r²SCAN+rVV10 with HSE06 band edges gives 1L-WSTe/1L-Mo0.75W0.25Se2 (remark: this method failed a lab check: barrier for holes) a valence band discontinuity ΔE_v (positive if higher in the bottom layer) of -0.826 eV.

r²SCAN+rVV10 with HSE06 band edges gives 1L-InSe/1L-ZrNCl (remark: this method failed a lab check: barrier for holes) a valence band discontinuity ΔE_v (positive if higher in the bottom layer) of -0.951 eV.

r²SCAN+rVV10 with HSE06 band edges gives 1L-MoSTe/1L-PtTe2 (remark: this method failed a lab check: barrier for holes) a valence band discontinuity ΔE_v (positive if higher in the bottom layer) of 0.293 eV.

r²SCAN+rVV10 with HSE06 band edges predicts that 1L-CdI2/1L-HfSeS (remark: this method failed a lab check: barrier for holes) has a valence band discontinuity ΔE_v (positive if higher in the bottom layer) of 0.526 eV.

r²SCAN+rVV10 with HSE06 band edges predicts that 1L-YOI/1L-PtO2 (remark: this method failed a lab check: barrier for holes) has a valence band discontinuity ΔE_v (positive if higher in the bottom layer) of -1.32 eV.

r²SCAN+rVV10 with HSE06 band edges predicts that 1L-GaS/1L-GaGeTe (remark: this method failed a lab check: barrier for holes) has a valence band discontinuity ΔE_v (positive if higher in the bottom layer) of 1.52 eV.

r²SCAN+rVV10 with HSE06 band edges predicts that PtSe2 on ZrNBr (remark: this method failed a lab check: barrier for holes) has a valence band discontinuity ΔE_v (positive if higher in the bottom layer) of -1.18 eV.

r²SCAN+rVV10 with HSE06 band edges gives CdPSe3 on PtSSe (remark: this method failed a lab check: barrier for holes) a valence band discontinuity ΔE_v (positive if higher in the bottom layer) of 0.272 eV.

r²SCAN+rVV10 with HSE06 band edges predicts that InOCl on HfNCl (remark: this method failed a lab check: barrier for holes) has a valence band discontinuity ΔE_v (positive if higher in the bottom layer) of 1.26 eV.

r²SCAN+rVV10 with HSE06 band edges gives 1L-CdCl2/1L-WTeSe (remark: this method failed a lab check: barrier for holes) a valence band discontinuity ΔE_v (positive if higher in the bottom layer) of 3.52 eV.

r²SCAN+rVV10 with HSE06 band edges predicts that WTe2 on antimonene (remark: this method failed a lab check: barrier for holes) has a valence band discontinuity ΔE_v (positive if higher in the bottom layer) of -0.0871 eV.

r²SCAN+rVV10 with HSE06 band edges gives 1L-ZrSe3/1L-Bi2Te2S (remark: this method failed a lab check: barrier for holes) a valence band discontinuity ΔE_v (positive if higher in the bottom layer) of 0.135 eV.